DFT results

Q: What does ωB97X-D3(BJ) give for gaseous SnF4(AsH3) (name: (arsine)tetrafluorotin)?
A: The distance from the Sn centre to the nearest ligand F atom is 1.893 Å, the maximum centre-to-ligand Sn–F distance is 1.910 Å, the Sn-As internuclear distance is 2.733 Å, the θ_min(As–Sn–F) is 81 deg, the largest angle subtended at Sn by As and F is 179 deg and the smallest F–Sn–F valence angle is 99 deg.

Q: What does PBE0-D3(BJ) give for gaseous SnF4(PH3)?
A: The minimum Sn-F distance from the central atom to a ligand is 1.892 Å, the upper end of the range of central Sn to ligand F distances is 1.909 Å, the Sn-P bond distance, center to ligand is 2.710 Å, the intrinsic atomic orbital charge on the central Sn is 2.06 e and the Bader charge of the central Sn atom is 2.64 e.